CdSiN2 (I-42d), -2.4% biaxial strain in the (001) plane by GLLB-SC => mean electron mass 0.32 electron masses
AsSeF (P21) by HISS => mean electron mass 0.48 electron masses
Ga2Se2Te (I41md) by HSE (remark: doubtful) => mean electron mass 0.39 electron masses
bismuth diselenide (C2/m) by rMS-RPBEl (remark: doubtful) => mean electron mass 0.21 electron masses
K5CuO2Te (P4/mmm) by r²SCAN (remark: doubtful) => mean electron mass 0.72 electron masses
C18H10Cl2O2Te2 (P-1) by r²SCAN+D3(BJ) => mean electron mass 3.01 electron masses
ScAlCl6, sheet, +3% biaxial strain in its plane by LDA => mean electron mass 1.53 electron masses
KScBi2O6 (R3) by WC => mean electron mass 0.44 electron masses
C8H6N2O2S4 (P-1), at 6 GPa by HSE06+D3 => mean electron mass 0.51 electron masses
Cd3STe2 (Imm2) by WC => mean electron mass 0.07 electron masses
Pb7STe6 (R-3m) by r²SCAN (remark: doubtful) => mean electron mass 0.21 electron masses
Pb4MgSeTe4 (I4/mmm) by r²SCAN => mean electron mass 0.19 electron masses
Al7P4Sb3 (R3m) by r²SCAN => mean electron mass 0.37 electron masses
CdZn4O5 (Immm), +1.5% uniaxial strain along [010] by GGA-PBEsol (remark: doubtful: the gap is so narrow that the bands may be inverted) => mean electron mass 0.15 electron masses
2H-barium nickelate, +2% biaxial strain in the (11-20) plane by LDA (remark: doubtful) => mean electron mass 1.30 electron masses
Bi2WO6 (C2/m), -2% biaxial strain in the (100) plane by GGA-PBEsol => mean electron mass 1.87 electron masses
4H-silicon carbide (P63mc), +4.5% shear strain between [1-100] and [11-20] by TASK => mean electron mass 0.34 electron masses [experimental value: unstrained SiC (4H, P63mc): electron mass = 0.36 m_e (conductivity)]
Ge3Cl2Br4 (P-3m1), +1.2% biaxial strain in the (0001) plane by LDA => mean electron mass 0.43 electron masses
rock salt strontia by optB86b-vdW => mean electron mass 0.51 electron masses [experimental value: electron mass = 0.77 m_e (polaron, Hall mobility)]
GeSiO4 (Fdd2), +3% uniaxial strain along [001], other dimensions held by vdW-DF-cx => mean electron mass 0.55 electron masses
BiY2FeO6 (R3) by r²SCAN (remark: not the ground state; doubtful: two programs disagree under PBEsol) => mean electron mass 3.52 electron masses
PdSe2Br6 (P-1) by HSEsol => mean electron mass 1.26 electron masses
InSiO3 (P-31m), -1% uniaxial strain along [1-100] by LDA => mean electron mass 0.31 electron masses
GaAlBSb3 (Cc), P1 order with 71% unlike pairs by GGA-PBEsol => mean electron mass 0.28 electron masses